* amorphous indium zinc oxide with an atomic In:Zn ratio of 5:1, In atom (bonded to 4 O; to 5 O without the defect; 3.33 Å from the defect) at interstitial H (charge -1; as a hydroxyl; nearest metals In at 2.6 Å, In at 3.0 Å, In at 3.0 Å, In at 3.3 Å and In at 3.3 Å): HSE06 on r²SCAN geometries (remark: such values missed their lab check, which had only other elements; a learned potential made the glass; the structure isn't a minimum in HSE06; it may ionize in a larger cell; metals trap two of the electrons, and in HSE06 such forms are almost never as stable as charge +1; includes a lasting rearrangement of the glass) QCC C_Q for In-115 -282 MHz